Computed values

| Compound | Space group | Method | Result |
|---|---|---|---|
| ScIn2F5 | C2/c | r²SCAN shifted to the HSE06 gap | absorption threshold for vertical transitions at α = 1 μm⁻¹ 3.40 eV; theoretical absorption onset relative to the band gap 0.64 eV; absorption threshold for vertical transitions at α = 10 μm⁻¹ 3.48 eV; absorption coefficient at 589 nm from direct transitions 0.00 per μm; ideal solar cell efficiency for a 0.5 μm thick absorber with direct absorption only 1.4 % |
| Y2Co3NiGe4 | P-4m2 | DFT (r2SCAN) | 4d-projected electron count per Y site in the occupied bands 2.1; centre of gravity of the occupied Y 4d states with respect to the Fermi energy -2.80 eV; 3d-projected electron count per Co site in the occupied bands 8.0; centre of gravity of the occupied Co 3d states with respect to the Fermi energy -1.65 eV; 3d-projected electron count per Ni site in the occupied bands 8.9; centre of gravity of the occupied Ni 3d states with respect to the Fermi energy -2.05 eV |
| CrPSe4 | C2/m | r²SCAN+rVV10 | bulk/shear modulus ratio 1.58; speed of sound (longitudinal) 3.43 km s⁻¹; transverse acoustic velocity 2.01 km s⁻¹; v_m 2.23 km s⁻¹; Debye temperature T_D 232 K; glass limit of κ_lat 0.51 W/(m·K) |
| Hf3WAl8 | R3m | DFT (r2SCAN) | Im ε_inter at ħω = 0.5 eV 88; Im ε_inter at ħω = 0.75 eV 39; Im ε_inter at ħω = 1 eV 35; Im ε_inter at ħω = 1.25 eV 28; Im ε_inter at ħω = 1.5 eV 24; Im ε_inter at ħω = 2 eV 24 |
| CeCoIn5 | P4/mmm | DFT (r2SCAN) | ω_p 2.98 eV; root mean square (RMS) electron velocity on the Fermi surface 4.07 ×10⁵ m/s; product of electrical resistivity ρ and carrier mean free path λ 24.6 ×10⁻¹⁶ Ω m²; lowest plasma frequency ω_p 2.74 eV; plasma frequency along the direction where it is highest 3.09 eV; product of bulk resistivity and mean free path (ρ_0λ) along the optimal axis 23.6 ×10⁻¹⁶ Ω m² |
| Ti2VRu3 | P4/mmm | DFT (r2SCAN) | Ti 3d partial density of states at the Fermi level per eV per Ti atom 0.20; V 3d partial density of states at the Fermi level per eV per V atom 0.97; Ru 4d partial density of states at the Fermi level per eV per Ru atom 0.21 |
| C22H24Cd2N10O12S2 | P-1 | DFT (r2SCAN) | r2SCAN band gap without spin-orbit coupling 3.28 eV |
| Pt(SO4)2 | C2/m | r²SCAN+rVV10 | energy separation ΔE to the next valence band 0.50 eV |
| Ba4AuZn3 | Pmm2 | DFT (r2SCAN) | elastic constant C44 8.9 GPa; elastic constant C55 10.3 GPa; elastic constant C66 1.0 GPa |
| La4Mo2O11 | P42/n | r²SCAN+U | Mo–O nearest-neighbor distance 1.85 Å; La–O nearest-neighbor distance 2.36 Å |
| NaLuPd6O8 | Pm-3 | DFT (r2SCAN) | solar-weighted absorptance of an optically thick sample 63 %; daylight transmission at 10 nm thickness 47 %; avg. Im ε_inter for λ from 800 to 2500 nm 9.5 |
| MoMnSb | F-43m | DFT (r2SCAN) | 4d-projected electron count per Mo site in the occupied bands 5.3; centre of gravity of the occupied Mo 4d states with respect to the Fermi energy -2.59 eV; 3d-projected electron count per Mn site in the occupied bands 6.1; centre of gravity of the occupied Mn 3d states with respect to the Fermi energy -1.77 eV; 5s-projected electron count per Sb site in the occupied bands 1.4; centre of gravity of the occupied Sb 5s states with respect to the Fermi energy -10.68 eV |
| ZrMn6Ge6 | P6/mmm | DFT (r2SCAN) | Im ε_inter at ħω = 0.5 eV 41; Im ε_inter at ħω = 0.75 eV 38; Im ε_inter at ħω = 1 eV 35; Im ε_inter at ħω = 1.25 eV 36; Im ε_inter at ħω = 1.5 eV 34; Im ε_inter at ħω = 2 eV 23 |
| Pd6Pt2Al | C2/m | DFT (r2SCAN) | Pd–Al nearest-neighbor distance 2.58 Å; nearest-neighbour spacing d(Pd–Pd) 2.71 Å; Pd–Pt nearest-neighbor distance 2.72 Å |
| SrPbTi2O6 | Amm2 | DFT (r2SCAN) | 6s-projected electron count per Pb site in the occupied bands 1.8; VBM-referenced center of mass of the occupied Pb 6s partial DOS -5.47 eV; 6p-projected electron count per Pb site in the occupied bands 0.9; VBM-referenced center of mass of the occupied Pb 6p partial DOS -3.55 eV; 3d-projected electron count per Ti site in the occupied bands 2.0; VBM-referenced center of mass of the occupied Ti 3d partial DOS -3.66 eV |
| C12H14Cl2N2OSZn | P-1 | r²SCAN+rVV10 | electron density-of-states effective mass 10 m₀; effective density of states for electrons at T = 300 K 8e+20 cm^-3; splitting between the lowest and second-lowest conduction bands 0.00 eV; hole effective mass 14 m₀; density of states effective mass of holes 8.4 m₀; effective DOS N_v (T = 300 K) 6.2e+20 cm^-3 |